Calculated properties

## OH-terminated amorphous SiO₂ (4.1 OH nm⁻²), reaction Ru(chd)(CO)3 → Ru(chd)(CO)2* + CO (Ru(chd)(CO)3 = tricarbonyl(1,3-cyclohexadiene)ruthenium) at a full inhibitor layer of trimethoxy(propyl)silane (bound by Si(nPr)(OMe)3 + H* → SiC5H13O2* + CH4O; 2.8 per nm²), A = 1.45 nm², P = 10 Pa
transition-state theory on rev-vdW-DF2//r2SCAN+rVV10 results
remark: not checked against measurements; from a constrained structure, not a true saddle; one patch of a glass that a learned potential made; the slab has a lower form; with estimated vibrations
log10 of the forward rate constant from the adsorbed state (s⁻¹) at 250 °C: -28.4

## non-crystalline Si₃N₄ with 4.3 surface NH₂ and 4.3 surface NH per square nanometer, reaction N-H* + RuO4 → N-RuO3(OH)*, A = 1.16 nm², P = 10 Pa
transition-state theory on optB88-vdW//r2SCAN+rVV10 results
remark: r2SCAN+rVV10 missed its lab check on sticking probabilities; a lower path may exist; a spin crossing wasn't calculated; an electron probably moves on adsorption; its edge-sharing tetrahedra may be unusually reactive; its electronic state is in doubt; one patch of a glass that a learned potential made; the slab has a lower form; with estimated vibrations
log10 of the forward rate constant from the adsorbed state (s⁻¹) at 250 °C: 2.3

## OH-terminated amorphous HfO₂ (6.7 OH nm⁻²), reaction [C2H2N3]* + Hf(NMe2)4 → NMe2* + [C2H2N3]Hf(NMe2)3* (Hf(NMe2)4 = tetrakis(dimethylamido)hafnium) at a full inhibitor layer of 1,2,4-triazole (bound by triazole + OH* → C2H2N3* + H2O; 4.2 per nm²), A = 1.19 nm², P = 10 Pa
transition-state theory on HSE06-D3(BJ)//r2SCAN+rVV10 results
remark: not checked against measurements; an unconfirmed saddle; one patch of a glass that a learned potential made; with estimated vibrations
log10 of the forward rate constant from the adsorbed state (s⁻¹) at 250 °C: 0.5

## amorphous Al2O3 with 7.2 OH per nm², reaction Mo(CO)6 → Mo(CO)5* + CO at a full inhibitor layer of pivalic acid (bound by tBuCOOH + OH* → C5H9O2* + H2O; 3.6 per nm²), less one molecule per cell,, 1.11 nm² cell, gas at 10 Pa
transition-state theory on ωB97M-V//r2SCAN+rVV10 results
remark: not checked against measurements; one patch of a glass that a learned potential made; the slab has a lower form; with estimated vibrations
log10 of the forward rate constant from the adsorbed state (s⁻¹) at 250 °C: -4.2

## bare ruthenium(0001), reaction CCTBA → Co2(CO)5(C6H10)* + CO* (CCTBA = dicobalt hexacarbonyl tert-butylacetylene), A = 1.01 nm², P = 10 Pa
transition-state theory on rev-vdW-DF2//r2SCAN+rVV10 results
remark: this method missed its lab check on sticking probabilities; a lower path may exist; the adsorbed molecule has a nearly broken bond; with estimated vibrations
log10 of the forward rate constant from the adsorbed state (s⁻¹) at 250 °C: 9.6